Task: estimate the HSE06 on r2SCAN geometries result for an O atom (bonded to 1 Ga and 2 Zn; 3.24 Å from the defect) at interstitial H (charge +1; as a hydroxyl; nearest metals In at 2.5 Å, Ga at 2.6 Å, Ga at 2.7 Å, Zn at 2.7 Å and In at 3.0 Å) in InGaZnO4 (amorphous) (remark: such values missed their lab check; a learned potential made the glass).
Answer: quadrupole coupling C_Q of ¹⁷O 5.07 MHz

Task: estimate the r2SCAN result for an O atom (bonded to 2 Ga and 1 Zn; 2.49 Å from the defect) at an O vacancy holding two H (charge 0; as two H on metals; the missing O was bonded to 2 In, 1 Ga and 1 Zn; nearest metals Zn at 1.9 Å, Ga at 2.1 Å, In at 2.5 Å, In at 3.1 Å and In at 3.6 Å) in non-crystalline In–Ga–Zn oxide with [In]:[Ga]:[Zn] = 3:2:1 (remark: such values missed their lab check; a learned potential made the glass).
Answer: quadrupole coupling C_Q of ¹⁷O 3.91 MHz and field-gradient asymmetry η 0.33

Task: estimate the HSE06 on r2SCAN geometries result for an O atom (bonded to 2 In, 1 Ga and 1 Zn at 1.85 to 2.33 Å) in amorphous In-Ga-Zn oxide (In:Ga:Zn = 2:1:1) (defect-free, quenched sample 2) (remark: such values missed their lab check; a learned potential made the glass).
Answer: quadrupole coupling C_Q of ¹⁷O -2.76 MHz

Task: estimate the HSE06 on r2SCAN geometries result for an O atom (bonded to 2 In, 1 Ga and 1 Zn; 3.30 Å from the defect) at interstitial H (charge +1; as a hydroxyl; nearest metals Ga at 2.4 Å, In at 2.6 Å, In at 2.6 Å, In at 2.9 Å and Ga at 3.2 Å) in amorphous In-Ga-Zn oxide (In:Ga:Zn = 4:1:1) (remark: such values missed their lab check; a learned potential made the glass).
Answer: quadrupole coupling C_Q of ¹⁷O 1.51 MHz

Q: What does LAK on r2SCAN geometries give for an O atom (bonded to 3 Ga; 3.24 Å from the defect) at interstitial H (charge +1; as a hydroxyl; nearest metals Ga at 2.4 Å, Ga at 2.5 Å, Ga at 2.5 Å, Ga at 2.7 Å and Ga at 2.8 Å) in Ga2O3 (amorphous) (remark: such values missed their lab check; a learned potential made the glass)?
A: The quadrupole coupling C_Q of ¹⁷O is 5.40 MHz.

Q: What does HSE06 on r2SCAN geometries give for an O atom (bonded to 4 In; 3.48 Å from the defect) at interstitial H (charge +1; as a hydroxyl; nearest metals Zn at 2.3 Å, Zn at 2.4 Å, In at 2.6 Å, In at 2.6 Å and In at 2.8 Å) in non-crystalline In–Ga–Zn oxide with [In]:[Ga]:[Zn] = 3:1:2 (remark: such values missed their lab check; a learned potential made the glass)?
A: The quadrupole coupling C_Q of ¹⁷O is 2.54 MHz.

Q: What does LAK on r2SCAN geometries give for an O atom (bonded to 2 In and 2 Zn; 3.62 Å from the defect) at interstitial H (charge +1; as a hydroxyl; nearest metals In at 2.4 Å, Zn at 2.5 Å, In at 2.6 Å, Zn at 2.9 Å and In at 3.2 Å) in amorphous In-Zn mixed oxide with a molar In-to-Zn ratio of 5:1 (remark: such values missed their lab check; a learned potential made the glass)?
A: The quadrupole coupling C_Q of ¹⁷O is 1.29 MHz.

Q: What does HSE06 on r2SCAN geometries give for an O atom (bonded to 4 Zn at 1.92 to 2.04 Å) in amorphous Ga-Zn mixed oxide with a molar Ga-to-Zn ratio of 1:1 (defect-free quenched configuration #2) (remark: such values missed their lab check; a learned potential made the glass)?
A: The quadrupole coupling C_Q of ¹⁷O is 3.17 MHz.

Task: estimate the LAK on r2SCAN geometries result for an O atom (bonded to 1 In and 3 Zn; 3.04 Å from the defect) at an O vacancy holding one H (charge +1; as H on metal; the missing O was bonded to 1 In, 1 Ga and 2 Zn; nearest metals Ga at 1.8 Å, Zn at 2.0 Å, In at 2.1 Å, Zn at 2.7 Å and Zn at 3.0 Å) in non-crystalline In–Ga–Zn oxide with [In]:[Ga]:[Zn] = 5:1:6 (remark: such values missed their lab check; a learned potential made the glass).
Answer: quadrupole coupling C_Q of ¹⁷O 1.41 MHz

Task: estimate the r2SCAN result for an O atom (bonded to 2 In and 1 Ga; 3.24 Å from the defect) at an O vacancy holding one H (charge -1; as H on metal; the missing O was bonded to 1 In and 2 Ga; nearest metals Ga at 1.5 Å, In at 1.6 Å, Ga at 2.3 Å, Ga at 3.3 Å and Zn at 3.6 Å) in non-crystalline In–Ga–Zn oxide with [In]:[Ga]:[Zn] = 1:4:1 (remark: such values missed their lab check; a learned potential made the glass; metals trap two of the electrons, and in HSE06 such forms are almost never as stable as charge +1).
Answer: quadrupole coupling C_Q of ¹⁷O 5.55 MHz and field-gradient asymmetry η 0.27

Task: estimate the LAK on r2SCAN geometries result for an O atom (bonded to 3 In and 1 Zn; 3.63 Å from the defect) at interstitial H (charge -1; as H on metal; nearest metals Zn at 1.8 Å, In at 1.9 Å, Zn at 2.0 Å, Zn at 3.0 Å and In at 3.1 Å) in amorphous In-Zn mixed oxide with a molar In-to-Zn ratio of 1:1 (remark: such values missed their lab check; a learned potential made the glass; it may ionize in a larger cell; usually not the lowest form at this charge).
Answer: quadrupole coupling C_Q of ¹⁷O 1.74 MHz

Q: What does LAK on r2SCAN geometries give for an O atom (bonded to 2 In and 1 Ga; 3.94 Å from the defect) at interstitial H (charge +1; as a hydroxyl; nearest metals Zn at 2.3 Å, In at 2.5 Å, Zn at 2.6 Å, In at 2.6 Å and In at 2.8 Å) in non-crystalline In–Ga–Zn oxide with [In]:[Ga]:[Zn] = 2:2:1 (remark: such values missed their lab check; a learned potential made the glass)?
A: The quadrupole coupling C_Q of ¹⁷O is 4.47 MHz.

Q: What does HSE06 on r2SCAN geometries give for an O atom (bonded to 2 In and 1 Ga; 3.86 Å from the defect) at interstitial H (charge -1; as H on metal; nearest metals In at 1.9 Å, In at 2.2 Å, In at 2.5 Å, In at 3.4 Å and In at 3.6 Å) in non-crystalline In–Ga–Zn oxide with [In]:[Ga]:[Zn] = 10:1:1 (remark: such values missed their lab check; a learned potential made the glass; usually not the lowest form at this charge; includes a lasting rearrangement of the glass)?
A: The quadrupole coupling C_Q of ¹⁷O is 5.89 MHz.

Q: What does LAK on r2SCAN geometries give for an O atom (bonded to 1 In, 1 Ga and 1 Zn; 1.89 Å from the defect) at an O vacancy holding two H (charge +2; as one H on metal and a hydroxyl; the missing O was bonded to 3 In and 1 Ga; nearest metals Ga at 1.8 Å, In at 2.3 Å, In at 2.3 Å, In at 2.3 Å and In at 3.5 Å) in amorphous In-Ga-Zn oxide (In:Ga:Zn = 5:1:3) (remark: such values missed their lab check; a learned potential made the glass)?
A: The quadrupole coupling C_Q of ¹⁷O is 4.40 MHz.

Task: estimate the HSE06 on r2SCAN geometries result for an O atom (bonded to 2 Ga and 2 Zn; to 1 In, 2 Ga and 1 Zn without the defect; 2.23 Å from the defect) at interstitial H (charge -1; as a hydroxyl; nearest metals Ga at 2.3 Å, Zn at 2.5 Å, Zn at 2.5 Å, Zn at 2.5 Å and Ga at 2.6 Å) in non-crystalline In–Ga–Zn oxide with [In]:[Ga]:[Zn] = 4:2:3 (remark: such values missed their lab check; a learned potential made the glass; it may ionize in a larger cell; metals trap two of the electrons, and in HSE06 such forms are almost never as stable as charge +1).
Answer: quadrupole coupling C_Q of ¹⁷O -2.41 MHz

Q: What does LAK on r2SCAN geometries give for an O atom (bonded to 3 In; to 4 In without the defect; 2.84 Å from the defect) at an O vacancy holding one H (charge +1; as H on metal; the missing O was bonded to 1 In and 3 Zn; nearest metals Zn at 2.0 Å, Zn at 2.1 Å, Zn at 2.4 Å, In at 2.5 Å and In at 3.0 Å) in amorphous In-Ga-Zn oxide (In:Ga:Zn = 3:1:1) (remark: such values missed their lab check; a learned potential made the glass)?
A: The quadrupole coupling C_Q of ¹⁷O is 4.08 MHz.